Simulation summary

Task: estimate the r2SCAN+rVV10 and r2SCAN result for 2H-WTe2 (P63/mmc).
Answer: wavenumber of the most intense Raman band 184 cm⁻¹, percentage of the total Raman spectral area in the strongest line 93, Raman scattering efficiency S of the strongest mode 6300 ×10⁻⁹ per cm per sr, total Raman scattering efficiency S 6800 ×10⁻⁹ per cm per sr and orientationally averaged clamped-ion permittivity 14.43

Task: estimate the DFT-r2SCAN result for monosodium phosphoramidate (P6₃, no. 173).
Answer: wavenumber of the most intense Raman band 3029 cm⁻¹, percentage of the total Raman spectral area in the strongest line 23, Raman scattering efficiency S of the strongest mode 69 ×10⁻⁹ per cm per sr, total Raman scattering efficiency S 300 ×10⁻⁹ per cm per sr and orientationally averaged clamped-ion permittivity 2.41

Q: What does DFT-r2SCAN give for As1 O8 V1 Y2 (I4̄m2, no. 119)?
A: The wavenumber of the most intense Raman band is 912 cm⁻¹, the percentage of the total Raman spectral area in the strongest line is 28, the Raman scattering efficiency S of the strongest mode is 200 ×10⁻⁹ per cm per sr, the total Raman scattering efficiency S is 710 ×10⁻⁹ per cm per sr and the orientationally averaged clamped-ion permittivity is 3.65.

Task: estimate the DFT-r2SCAN result for As2 Ba1 Hf1 O8 (C2/m, no. 12).
Answer: wavenumber of the most intense Raman band 893 cm⁻¹, percentage of the total Raman spectral area in the strongest line 24, Raman scattering efficiency S of the strongest mode 110 ×10⁻⁹ per cm per sr, total Raman scattering efficiency S 430 ×10⁻⁹ per cm per sr and orientationally averaged clamped-ion permittivity 3.04

Task: estimate the DFT-r2SCAN result for B2 O6 Pt1 Sr1 (R3̄, no. 148).
Answer: wavenumber of the most intense Raman band 659 cm⁻¹, percentage of the total Raman spectral area in the strongest line 42, Raman scattering efficiency S of the strongest mode 870 ×10⁻⁹ per cm per sr, total Raman scattering efficiency S 2100 ×10⁻⁹ per cm per sr and orientationally averaged clamped-ion permittivity 4.10

Q: What does DFT-r2SCAN give for gallium niobate (C2/m, no. 12)?
A: The wavenumber of the most intense Raman band is 910 cm⁻¹, the percentage of the total Raman spectral area in the strongest line is 22, the Raman scattering efficiency S of the strongest mode is 280 ×10⁻⁹ per cm per sr, the total Raman scattering efficiency S is 1300 ×10⁻⁹ per cm per sr and the orientationally averaged clamped-ion permittivity is 4.22.

Q: What does r2SCAN+rVV10 and r2SCAN give for Al1 In1 Se3 Te1 Zn1 (P1, no. 1)?
A: The wavenumber of the most intense Raman band is 130 cm⁻¹, the percentage of the total Raman spectral area in the strongest line is 52, the Raman scattering efficiency S of the strongest mode is 5000 ×10⁻⁹ per cm per sr, the total Raman scattering efficiency S is 9700 ×10⁻⁹ per cm per sr and the orientationally averaged clamped-ion permittivity is 6.83.

Task: estimate the r2SCAN+rVV10 and r2SCAN result for Ag3 S3 Se1 V1 (R3m, no. 160).
Answer: wavenumber of the most intense Raman band 299 cm⁻¹, percentage of the total Raman spectral area in the strongest line 27, Raman scattering efficiency S of the strongest mode 1700 ×10⁻⁹ per cm per sr, total Raman scattering efficiency S 6300 ×10⁻⁹ per cm per sr and orientationally averaged clamped-ion permittivity 5.69

Q: What does DFT-r2SCAN give for alpha-Sn (Fd-3m)?
A: The wavenumber of the most intense Raman band is 188 cm⁻¹.

Q: What does DFT-r2SCAN give for MgGeP2 (I-42d)?
A: The wavenumber of the most intense Raman band is 155 cm⁻¹, the percentage of the total Raman spectral area in the strongest line is 33, the Raman scattering efficiency S of the strongest mode is 1000 ×10⁻⁹ per cm per sr, the total Raman scattering efficiency S is 3000 ×10⁻⁹ per cm per sr and the orientationally averaged clamped-ion permittivity is 8.38.

Task: estimate the DFT-r2SCAN result for Cd2SiO4 (Fddd).
Answer: wavenumber of the most intense Raman band 849 cm⁻¹, percentage of the total Raman spectral area in the strongest line 26, Raman scattering efficiency S of the strongest mode 44 ×10⁻⁹ per cm per sr, total Raman scattering efficiency S 170 ×10⁻⁹ per cm per sr and orientationally averaged clamped-ion permittivity 3.67

Q: What does DFT-r2SCAN give for ordered Mg₀.₂₅Zn₀.₇₅S (Pm, no. 6)?
A: The wavenumber of the most intense Raman band is 100 cm⁻¹, the percentage of the total Raman spectral area in the strongest line is 11, the Raman scattering efficiency S of the strongest mode is 7.1 ×10⁻⁹ per cm per sr, the total Raman scattering efficiency S is 63 ×10⁻⁹ per cm per sr and the orientationally averaged clamped-ion permittivity is 4.94.

Q: What does r2SCAN+rVV10 and r2SCAN give for O1 S4 Sr5 (I4, no. 79)?
A: The wavenumber of the most intense Raman band is 114 cm⁻¹, the percentage of the total Raman spectral area in the strongest line is 16, the Raman scattering efficiency S of the strongest mode is 9.2 ×10⁻⁹ per cm per sr, the total Raman scattering efficiency S is 56 ×10⁻⁹ per cm per sr and the orientationally averaged clamped-ion permittivity is 4.19.

Q: What does DFT-r2SCAN give for Ba5 Ga6 O14 (Cmc2₁, no. 36)?
A: The wavenumber of the most intense Raman band is 259 cm⁻¹, the percentage of the total Raman spectral area in the strongest line is 5, the Raman scattering efficiency S of the strongest mode is 15 ×10⁻⁹ per cm per sr, the total Raman scattering efficiency S is 270 ×10⁻⁹ per cm per sr and the orientationally averaged clamped-ion permittivity is 3.42.

Q: What does DFT-r2SCAN give for Zn2GeO4 (R-3)?
A: The wavenumber of the most intense Raman band is 789 cm⁻¹, the percentage of the total Raman spectral area in the strongest line is 59, the Raman scattering efficiency S of the strongest mode is 150 ×10⁻⁹ per cm per sr, the total Raman scattering efficiency S is 250 ×10⁻⁹ per cm per sr and the orientationally averaged clamped-ion permittivity is 3.29.

Q: What does r2SCAN+rVV10 and r2SCAN give for ordered CdTe₀.₅Se₀.₅ (I4̄2d, no. 122)?
A: The wavenumber of the most intense Raman band is 124 cm⁻¹, the percentage of the total Raman spectral area in the strongest line is 49, the Raman scattering efficiency S of the strongest mode is 280 ×10⁻⁹ per cm per sr, the total Raman scattering efficiency S is 590 ×10⁻⁹ per cm per sr and the orientationally averaged clamped-ion permittivity is 7.08.